DFT results

* monoclinic Hg2P2Se6 (C2/m): r2SCAN+rVV10 formation enthalpy -0.17 eV atom⁻¹
* tetragonal AlGaZnNi3 (P4mm): DFT (r2SCAN) formation enthalpy -0.44 eV atom⁻¹
* rhombohedral Cu2Ge2Te3 (R-3m): DFT (r2SCAN) formation enthalpy 0.03 eV atom⁻¹
* tetragonal AlGa3P4 (I-42m): DFT (r2SCAN) formation enthalpy -0.58 eV atom⁻¹